First-principles data

Pt (110) grown on ZnV2O6 (001) by r2SCAN+rVV10 (remark: this method failed a lab check: work of separation) → ideal work of separation 1.30 J/m^2
Be4OS3 (space group Pmn2_1) by r2SCAN+rVV10 → r2SCAN+rVV10 work of adhesion W_ad with Ag(111) 0.54 J/m^2, adhesion-to-cohesion ratio for contact with silver (111) at the r²SCAN-rVV10 level 0.23
GaAs (110) covered by Hg2GeSe4 (001), fit 2 by r2SCAN+rVV10 with HSE06 band edges → valence band offset E_v(Hg2GeSe4) − E_v(GaAs) -1.19 eV, conduction band offset E_c(Hg2GeSe4) − E_c(GaAs) -1.37 eV
HfSiS (001) grown on AlInP2 (100) [zincblende (110)], fit 2 by r2SCAN+rVV10 (remark: this method failed a lab check: work of separation) → ideal work of separation 0.269 J/m^2